DFT results

C [Fd3̄m, #227], Mg–B complex (Mg_C–B_C) by HSE06 => net spin moment at charge +1 2 μB, net spin moment at charge 0 1 μB, net spin moment at charge -1 0 μB, net spin moment at charge -2 1 μB
diamond cubic Si [Fd-3m], As on Si's site next to P on Si's site by HSE06 => net spin moment at charge +2 0 μB, net spin moment at charge +1 1 μB, net spin moment at charge 0 0 μB
m-ZrO₂, vacancy–N complex (V_O–N_O) by HSE06 => net spin moment at charge +4 1 μB, net spin moment at charge +1 0 μB, net spin moment at charge 0 1 μB, net spin moment at charge -1 0 μB
monoclinic HfO₂, Sn–Sn complex (Sn_Hf–Sn_Hf) by HSE06 (remark: some electrons of Sn_Hf–Sn_Hf(-4) may be the host's own; the host may rearrange around Sn_Hf–Sn_Hf(-4)) => net spin moment at charge -4 0 μB